Calculations on a surface Mg atom (bonded to 5 O; 2.2 Å below the adsorbate-free surface's top heavy atom) beside intact adsorbed TiCl4 on clean (100)-oriented MgO surface (coverage = 0.71/nm2) with r2SCAN ΔSCF on r2SCAN+rVV10 geometries (remark: its lab check passed, but had no case like this; a bond of the surface opens) yield a ΔBE(Mg 2p3/2) vs. the substrate peak of 0.48 eV, a ΔBE_initial(Mg 2p3/2) vs. substrate peak of 0.50 eV and a Mg 2p3/2 core-level shift from the substrate line (final-state part only) of -0.02 eV.